First-principles data

SevenNet-l3i5 (machine-learned potential) run on rhombohedral ZrSiC2 in R3m, No. 160, substitutional B on the C site (BC) (next to 1 Si), +3.6% biaxial strain in the (0001) plane (indexed on the ordered cell), 1 in 14 finished: substitution energy E_sub = 1.38 eV
MACE-MPA-0 (machine-learned potential) run on trigonal NbWS3Te in P3m1, No. 156, substitutional Sb on the Te site (SbTe), +0.8% biaxial strain in the (0001) plane (indexed on the ordered cell), 1 in 4 (remark: doubtful: it includes the strain energy of another functional's geometry) finished: substitution energy E_sub = 0.54 eV
r²SCAN+D3(BJ) run on monoclinic Ag2BiO3 in Pc, No. 7, substitutional Hg on the Ag site (HgAg) (site 1 of 4), 1 out of 8 finished: substitution energy E_sub = 0.06 eV
PET-MAD-S 1.6 (machine-learned potential) run on β-molybdenum disilicide, substitutional B on the Si site (BSi), 1 out of 18 finished: substitution energy E_sub = 1.07 eV